r2SCAN with semicore states predicts that a Ga atom (bonded to 5 O at 1.91 to 2.11 Å) in non-crystalline In-Ga oxide of metal composition In:Ga = 1:2 (quenched sample no. 1, free of defects) (remark: such values missed their lab check; a learned potential made the glass) has a nuclear quadrupole coupling constant C_Q of ⁷¹Ga of 15.0 MHz.
rev-vdW-DF2 predicts that the reaction MoH2(cyclo[CCHCHCHCH])(Cp)* → MoH2(Cp)* + cyclo[CCHCHCHCH]* on Si-terminated Mo3Si(110) (remark: this method puts whole depositions too far uphill) has a reaction energy E$_{rxn}$, non-interacting separate adsorbates of -0.11 eV.
r2SCAN+rVV10 predicts that Ir_3 on single-layer WS$_2$ (prior to any reaction with the substrate) (remark: this method missed its lab check) has an energy of the heaped or upright form less the flat-lying form of -0.50 eV.
transition-state theory on r2SCAN+rVV10 (no better than guessing on published processes) gives the initial uptake of trichloro(cyclopentadienyl)hafnium after the inhibitor bis(dimethylamino)dimethylsilane (100 Pa; a layer with a one-molecule gap in each cell wherever it stays) on bare Ru(0001) versus amorphous HfO2 with 6.7 OH per nm² (precursor at 10 Pa) (remark: this method missed its lab check on sticking probabilities; first steps on ideal surfaces, not a film's selectivity; one patch of a glass that a learned potential made; this approach missed its lab check on selectivity; uptake on HfO2 may be too high; uptake on Ru(0001) may be too high) a base-10 logarithm of the uptake rate on Ru(0001) relative to HfO$_2$ at 150 °C of 0.0, a base-10 logarithm of the uptake rate on Ru(0001) relative to HfO$_2$ at 250 °C of 0.1 and a base-10 logarithm of the uptake rate on Ru(0001) relative to HfO$_2$ at 350 °C of 0.5.